Compound	Space group	Case	observed	Method	Result
Ta5Mo4B2(151) slab	#65	-	-	DFT-r2SCAN	surface energy per unit area 3.2 J/m2
CuSbTe2	#156	-	CuSbTe2 (phase not stated): thermal conductivity = 1.34 W/(m K)	Boltzmann equation in r2SCAN+rVV10	wave-like tunneling fraction of the lattice thermal conductivity at 300 K from the Boltzmann transport equation with r2SCAN 7.99 %; lattice thermal conductivity anisotropy ratio κ_max/κ_min at 300 K (BTE, r2SCAN) 1.50; lowest directional κL at 300 K (r2SCAN, phonon BTE) 1.03 W/(m K); r2SCAN Boltzmann-equation mean phonon linewidth relative to frequency at 300 K 4.34 %; κl,avg (300 K, phonon BTE, r2SCAN) 1.37 W/(m K)
NiCO3	R-3c	temperature: 300	-	Boltzmann equation in PET-OMat, on a structure that the potential relaxed and DFT didn't	wave-like tunneling fraction of κL at 300 K from the Boltzmann transport equation with a machine learning potential 2.72 %; relative contribution of four-phonon processes to the scattering of heat-carrying modes at 300 K, from the Boltzmann transport equation with a machine-learned potential 6.7 %; Λ50 at 300 K (phonon BTE, MLIP) 20.9 nm; κL along a at 300 K (MLIP, BTE) 11.07 W/(m K); MLIP-based phonon thermal conductivity in the b direction at 300 K from Boltzmann transport theory 11.07 W/(m K); c-axis phonon thermal conductivity κph at T = 300 K (Boltzmann transport equation, MLFF) 11.26 W/(m K)
LaMoO3	#62	-	-	r2SCAN+U with independent particles and r2SCAN+U's gap, at long wavelengths	long-wavelength birefringence in the independent-particle approximation 0.037; long-wavelength refractive index (IPA) 2.30
hexagonal BaTiO3	-	-	-	r2SCANh	magnetic moment 0.0 μB per atom
YbZrSb(001) slab	#129	-	-	DFT-r2SCAN	work function Φ 2.5 eV
ScW2C3	#194	-	-	DFT-PBEsol	bulk modulus 309 GPa
TlTaW2Se6	P-62m	-	-	r2SCAN+rVV10	E_f -0.7 eV/atom